Task: estimate the r2SCAN ΔSCF on r2SCAN+rVV10 geometries result for a surface Ti atom (bonded to 5 N, and to O of the adsorbate; 0.2 Å above the adsorbate-free surface's top heavy atom; one of 2 alike) beside reacted H2O2 (split into 2 × OH (on Ti)) on pristine TiN(100) (θ = 0.86 nm⁻²) (remark: its lab check passed, but had no case like this; other products may be lower).
Answer: Ti 2p3/2 core-level shift with respect to the substrate line 0.85 eV, Ti 2p3/2 XPS shift due to initial-state effects, measured from the substrate's own peak 0.65 eV and ΔBE_final(Ti 2p3/2) vs. substrate peak 0.20 eV